Calculated properties

1. V3NbSr5O15 in P3m1: PET-OMAD-S (machine-learned potential) volume 12.0 Å³ per atom